bare Cu(111) versus methylated amorphous SiO2 (a model of SiOCH), with 2.8 Si-CH3 and 1.4 OH per nm², initial uptake of RuO4 after the inhibitor acetylacetone (enol) (100 Pa; a layer with a one-molecule gap in each cell wherever it stays), precursor at 10 Pa / transition-state theory on rev-vdW-DF2//r2SCAN+rVV10 (no better than guessing on published processes) (remark: this method missed its lab check on sticking probabilities; first steps on ideal surfaces, not a film's selectivity; one patch of a glass that a learned potential made; the slab may have a lower form; this approach missed its lab check on selectivity; uptake on Cu(111) may be too high; uptake on SiOCH may be too low) / log10 of the uptake rate ratio of Cu(111) to SiOCH at 150 °C: 13.8 / log10 of the uptake rate ratio of Cu(111) to SiOCH at 250 °C: 11.9 / log10 of the uptake rate ratio of Cu(111) to SiOCH at 350 °C: 10.6